Computed values

rev-vdW-DF2 run on Li2RhGa [F-43m] (remark: without LO-TO splitting) finished: highest Γ-point phonon frequency = 436 cm⁻¹